First-principles data

Within r2SCAN, a neutral carbon vacancy defect in SnGe2C in P-6m2 (32-atom simulation cell, with respect to the elemental phases) is found to have a defect formation energy of -0.57 eV.
A neutral tin vacancy defect in SrPd2SnAs in P4/nmm (30-atom simulation cell, with respect to the elemental phases) was studied in r2SCAN, where its defect formation energy equals 2.07 eV.
A neutral aluminum vacancy defect (2-fold site) in FeAl5 in I4/mcm (24-atom cell, Al-rich growth conditions) was studied in PBEsol, where its defect formation energy equals 2.08 eV.
Within LDA, a neutral Bi vacancy (site 1 of 3) in ScBi3S6 in P21/m (40-atom cell, from the pure elements) (remark: doubtful: it includes the strain energy of another functional's geometry) is found to have a defect formation energy of 2.73 eV.
A neutral hydrogen vacancy defect in Cs3H2Br in P-3m1 (24-atom simulation cell, with respect to the elemental phases) was studied in PBEsol, where its defect formation energy equals 0.79 eV.
Within r2SCAN+rVV10, a neutral boron-on-phosphorus antisite defect (site 6 of 6) in InAl3B2P6 in P1 (24-atom simulation cell, with respect to the elemental phases) is found to have a defect formation energy of 2.23 eV.
Within MS0, a neutral lead vacancy defect (next to 3 S) in Pb5ZnS5Te in P1 (24-atom simulation cell, with respect to the elemental phases) (remark: doubtful: it includes the strain energy of another functional's geometry) is found to have a defect formation energy of 2.20 eV.
A neutral P vacancy (site 2 of 3) in In2PSb in Pm (24-atom cell, from the pure elements) was studied in LDA (remark: doubtful: it includes the strain energy of another functional's geometry), where its defect formation energy equals 2.46 eV.
Within r2SCAN, a neutral rhodium vacancy defect (12-fold site) in ZrRh5P in P4/mmm (28-atom simulation cell, with respect to the elemental phases) is found to have a defect formation energy of 2.17 eV.
Within r2SCAN, a neutral cobalt-on-zirconium antisite defect in ZrCo5 in F-43m (24-atom cell, Co-rich growth conditions) is found to have a defect formation energy of 1.16 eV.
Within LDA, a neutral scandium-on-phosphorus antisite defect (site 2 of 2) in Sc5ZrP6 in C2/m (36-atom simulation cell, with respect to the elemental phases) (remark: doubtful: it includes the strain energy of another functional's geometry) is found to have a defect formation energy of 4.78 eV.
A neutral K interstitial in KLuO2 in P63/mmc (32-atom cell, from the pure elements) was studied in LDA (remark: doubtful: it includes the strain energy of another functional's geometry), where its defect formation energy equals 5.00 eV.